Within ωB97M-V//r²SCAN+rVV10, the reaction O-H* + Hf(NMe2)4 → O-Hf(NMe2)3* + HNMe2 (Hf(NMe2)4 = tetrakis(dimethylamido)hafnium) at a full inhibitor layer of CF3COOH (bound by CF3COOH + OH* → C2O2F3* + H2O; 3.4 per nm²) on amorphous SiO2 with 4.1×10¹⁴ OH/cm² (lateral cell area: 1.45 nm²) (remark: not checked against measurements; from a constrained structure, not a true saddle; one patch of a glass that a learned potential made; the slab has a lower form) is found to have a transition-state energy (relative to the separated reactants) of -0.07 eV and an activation barrier (from the adsorbed state) of 0.61 eV.